Calculated properties

| Formula | Space group | Case | Functional | Remark | Result |
|---|---|---|---|---|---|
| monoclinic HfO2 | P21/c | In on Hf's site next to La on Hf's site | PBE0 | the host may rearrange around In_Hf–La_Hf(+2); the host may rearrange around In_Hf(+1); the host may rearrange around La_Hf(+1) | binding energy of the complex for In_Hf[1+] + La_Hf[1+] → (In_Hf–La_Hf)[2+] (positive means attraction) 1.00 eV |
| HfSiO₄ | #141 | Al_Si–Al_Si complex | r2SCAN | - | binding energy of the complex for Al_Si[0] + Al_Si[0] → (Al_Si–Al_Si)[0] (positive means attraction) 0.02 eV; binding energy of the complex for Al_Si[1−] + Al_Si[1−] → (Al_Si–Al_Si)[2−] (positive means attraction) -0.25 eV |